Simulation summary

Task: estimate the r2SCAN+rVV10//rev-vdW-DF2 result for cyclo[C(CH2CH2)CHCHCHCH]* + * → cyclo[C(CHCH2)CHCHCHCH]* + H* over Mo(110) (remark: not checked against measurements).
Answer: reaction energy with each species adsorbed separately -0.99 eV

Task: estimate the ωB97M-V//r2SCAN+rVV10 result for the reaction RuO4 → RuO4 (which only trades O with the surface, and is left with no bond to it) on a-SiO2 (4.1 Si-CH3/nm²) (1.45 nm² of surface per supercell) (remark: not checked against measurements; a product has no bond to the surface, and might desorb; may include the release of crowding strain; one patch of a glass that a learned potential made; other bonds change too; the slab may have a lower form).
Answer: ΔE_rxn (separated reactants → adsorbed products) -0.33 eV

Task: estimate the r2SCAN+rVV10 result for the reaction iPrOH → C3H7O* + H* (by C-H scission; iPrOH = isopropanol) on bare W(110) (1.13 nm² cell) (remark: not checked against measurements).
Answer: ΔE_rxn (separated reactants → adsorbed products) -1.98 eV

Q: What does r2SCAN+rVV10//rev-vdW-DF2 give for the reaction H2O* → OH* + H* on Ru(10-15) precovered with 8.9 O per nm² (1.35 nm² cell) (remark: not checked against measurements; the layer rearranges into a higher form than its reference, and a lower one may exist; the search may have missed a lower arrangement of the layer)?
A: The reaction energy with each species adsorbed separately is 0.40 eV.

Q: What does r2SCAN+rVV10//rev-vdW-DF2 give for B2* dissociation into 2 B* on the Co/Si-terminated CoSi(100) surface (remark: not checked against measurements; the surface itself rearranges; the slab's lower magnetic state isn't used)?
A: The reaction energy with each species adsorbed separately is 1.77 eV.

Task: estimate the optB88-vdW//rev-vdW-DF2 result for the reaction CH3NH* → CH2NH* + H* on N/Ti-terminated TiN(100) (remark: not checked against measurements).
Answer: reaction energy with each species adsorbed separately 1.04 eV

Task: estimate the RPBE//r2SCAN+rVV10 result for the etch step Cl(g) → Cl (on its neighbour Si), with none of the surface's bonds parted (the first reaction of Cl• near the Si-Si back bond of (*Si)2SiCl2; once the site has reacted with 1 HCl) on (2×1)-reconstructed Si(100) carrying one H on every dimer atom (periodic surface cell, 1.18 nm² in area) (remark: not checked against measurements; a structure isn't fully relaxed; its electronic state is in doubt; without the halogen atom's spin-orbit coupling).
Answer: reaction energy from the separated reactants to the product -0.99 eV

Q: What does optB88-vdW//rev-vdW-DF2 give for the elementary step IrO2* + * → IrO* + O* on Ir(111) (remark: this method puts whole depositions too far uphill)?
A: The reaction energy with each species adsorbed separately is -0.37 eV.

Task: estimate the rev-vdW-DF2 result for the dissociation of BH2OCH(CH2N(CH3)2)(CH3)* into dmap* and BH2* on the Ni(111) surface (dmap: 1-dimethylamino-2-propoxide) (remark: not checked against measurements).
Answer: reaction energy with each species adsorbed separately 0.41 eV

Q: What does rev-vdW-DF2 give for the elementary step CH3CH2CH2C* + * → CH3CH2CHC* + H* on θ-CuAl2(001) with Al termination (remark: not checked against measurements)?
A: The reaction energy with each species adsorbed separately is 0.63 eV.

Task: estimate the rev-vdW-DF2 result for the elementary step SiFI* → SiI* + F* on the Ni-terminated (100) surface of δ-Ni2Si (axes b < a < c) (remark: not checked against measurements; an adsorbate has partly split; a bond is so stretched that an adsorbate may be little more than its pieces).
Answer: reaction energy with each species adsorbed separately 0.79 eV